First-principles data

With at 0 K, r2SCAN, we obtain for Cu2InGaS4 in I-4 a largest clamped electro-optic coefficient of 2.46 pm/V, a clamped (n³r)_max of 54.4 pm/V and a largest clamped electro-optic figure of merit n³r/ε with ε along the field of 5.19 pm/V.
Calculations on AlSiCN in P3m1 (temperature: 300) with HSE yield a largest eigenvalue of the κl tensor at room temperature (HSE06 + BTE) of 350.12 W/m·K, a κL,avg (300 K, isotopically pure, BTE, HSE06) of 321.82 W/m·K, a fraction of the scattering of heat-carrying phonons arising from four-phonon (4ph) processes in an HSE06 Boltzmann transport calculation at room temperature of 2.0 %, a phonon mean free path at 50% cumulative lattice thermal conductivity at room temperature (BTE, HSE06) of 494.3 nm, a phonon thermal conductivity along a at room temperature from the BTE with HSE06 force constants of 350.12 W/m·K and a bb component of the lattice thermal conductivity tensor at room temperature (BTE with HSE06 force constants) of 350.12 W/m·K.
Calculations on the CsCl-type AuSc (110) surface with r²SCAN yield an E_surf of 1.22 J/m^2.
With r2SCAN, with independent particles, we obtain for ScHfSn in P63/mmc an imaginary part of the film's refractive index at 248 nm of 2.38 and a real part of the film's complex refractive index at 248 nm of 2.37.
Calculations on AlRb6Sb3 in No. 11 with r2SCAN+rVV10 yield a shear modulus of elasticity of 8 GPa and an elastic modulus of 21 GPa.
Calculations on Ba3Nb2S7 in No. 139 with r²SCAN yield an atomic volume of 24.9 Å^3/atom.
With G₀W₀@r2SCAN, with r2SCAN's spin-orbit correction, we obtain for CdSe5Zn4 in No. 119 (wavelength: 580, thickness: 500, diameter: 5, bias: 0, gap: G0W0, bands: semilocal) a computed photodiode band gap of 2.19 eV.
With GGA-PBEsol, we obtain for the (010) surface of C54 TiSi2 in Fddd an E_surf of 2.19 J/m^2.
Calculations on PtSbS in P213 (compare: mixture) with GGA-PBEsol yield a volume calculated with the PBEsol functional of 19.65 Å^3/atom and a PBEsol formation enthalpy ΔHf at 0 K of -0.447 eV/atom.
With r²SCAN, we obtain for the (11-21) surface of Hf5Al3C in P63/mcm an E_surf of 2.14 J/m^2.
With r2SCAN+U, we obtain for MgZnNi3O8 in R3m (temperature: 300) a largest principal value of the r2SCAN+U BTE lattice thermal conductivity tensor at room temperature of 18.99 W/m·K, a κl,avg (300 K, isotopically pure, BTE, r²SCAN+U) of 18.69 W/m·K, a r2SCAN+U BTE 4ph share of heat-carrying phonon scattering at room temperature of 3.6 %, a phonon mean free path at 50% cumulative lattice thermal conductivity at room temperature (BTE, r2SCAN+U) of 118.2 nm, a lattice thermal conductivity along the a axis at room temperature from the Boltzmann transport equation with r2SCAN+U of 18.99 W/m·K and a r2SCAN+U phonon thermal conductivity in the b direction at room temperature from the Boltzmann transport equation of 18.99 W/m·K.
Calculations on chalcopyrite zinc tin diphosphide in No. 122 (carriers: electrons) with HSE yield a smallest HSE06 direct gap between the first and second conduction bands near the band edge (up to 5 eV) of 0.00 eV.
With Boltzmann equation in r2SCAN, with Cu's mass set to 200.6, we obtain for CuGaSe4Si in No. 82 (temperature: 300, mass of: Cu, mass: 200.6) a wave-like tunneling fraction of the lattice thermal conductivity at room temperature from the Boltzmann transport equation in r2SCAN with the mass of one element altered of 1.82 %, a Γ_4ph/Γ_total of heat-carrying phonons at room temperature (r2SCAN, BTE, mass of one element changed) of 9.6 %, a κ-weighted median phonon MFP at room temperature with mass substitution on one element (Boltzmann transport, r2SCAN meta-GGA) of 206.7 nm, a κph,a (300 K, r2SCAN BTE, modified mass for one atomic species) of 3.76 W/m·K, a phonon thermal conductivity along the b axis at room temperature from r²SCAN Boltzmann transport calculations with the mass of one atomic species modified of 3.76 W/m·K and a phonon thermal conductivity in the c direction at room temperature from the BTE with r2SCAN force constants and one element assigned a different mass of 4.43 W/m·K.
With r2SCAN+rVV10, we obtain for the (132) surface of MgZn4Se5 in I-4 an E_surf of 0.57 J/m^2.
With r²SCAN, we obtain for Cd3Te2S in P3m1 a computed minimum vertical gap between the valence and conduction bands of 0.59 eV.
Calculations on Cu2MgO8P2 in No. 14 with r2SCAN+U yield an E_form of -2.17 eV/atom.